With HSE06+D3(BJ), we obtain for Te5S (#1) an average volume per atom of 30.0 Å3/atom. Calculations on the (001) face of UPb2TeO8 (#14) (d_slab = 11.9 Å) with HISS yield a conduction band minimum below the vacuum level of 2.61 eV. With DFT-HSE06, we obtain for BaAl2S2Se2 (#66) a computed max. energy gap near EF of 4.315 eV and a computed highest occupied to lowest unoccupied eigenvalue gap of 4.315 eV. With AM05, we obtain for neutral Vac_In (site 2 of 6) in In6Al2P5As3 (#1) (32-atom host supercell) (remark: doubtful: the moment doesn't fit the electron count, so bands are partly filled on this k-mesh) a M_tot per cell of 1.113 Bohr magnetons and a maximum spin magnetic moment on a single atom of 0.144 Bohr magnetons. With PBEsol+DMFT, we obtain for Mn2Sn3O8 (manganese tin oxide) (#12) a largest screened d-shell local moment in the paramagnetic phase of 4.867 Bohr magnetons and a largest instantaneous d-electron local moment of 4.880 Bohr magnetons. Calculations on the Ba-Mg compound Ba5Mg (#123) with PET-MAD-S 1.6 (machine-learned potential) yield an average volume per atom of 57.4 Å3/atom. Calculations on a 2D sheet of HfZr2TiS8 (hafnium zirconium titanium sulfide) (#6) (N = 2 layers) with MGGAC yield an ionization potential of 6.99 eV. Calculations on neutral Vac_Mo in Ta4NbMoC3 (tantalum niobium molybdenum carbide) (#156) (36-atom host supercell) with DFT-r2SCAN yield a mean outward displacement of first-shell atoms from the defect site of 0.023 angstrom and a largest host-atom relaxation distance of 0.092 angstrom. With DFT-HSE06, we obtain for the (100) surface of K3H2F (Immm) (3.9 Å film) a computed band gap Eg of 3.73 eV. Calculations on the (010) face of Lu4Hf3O12 (lutetium hafnium oxide) (#2) (d_slab = 12.1 Å) with DFT-HSE06 yield an ionization potential of 7.17 eV. With HISS, we obtain for a (110) film of CaSnO3 (about 12 Å thick (on the ordered crystal's own axes)) an ionization potential of 7.27 eV. Calculations on Ga2AlB5N8 (R3m) with DFT-r2SCAN yield a formation energy from the elements of -0.80 eV per atom. With DFT-PBEsol, we obtain for Zr3TiFe4H4 (zirconium titanium iron hydride) (#42) an average volume per atom of 10.7 Å3/atom. With mBEEF, we obtain for neutral O_i in Sr-Mg-Rh compound SrMgRh4 (#216) (24-atom host supercell) a density of states within about 0.4 eV of the Fermi energy of 0.906 states/eV per atom. Calculations on Hg_Cu in Rb2Cu2TiS4 (rubidium copper titanium sulfide) (#132) (1 in every 8 substituted) with DFT-r2SCAN yield a unit-cell edge length a of 5.660 angstrom, a unit-cell edge length c of 13.37 angstrom, an average distance from the impurity site to the 4 nearest atoms of 2.711 angstrom and a relative change in volume per atom of 3.055 %. With DFT-PBEsol, we obtain for neutral Vac_S (site 5 of 5) in a sheet of Pt3TeS5 (pure-element reservoirs, 27-atom supercell) a formation enthalpy of 2.31 eV.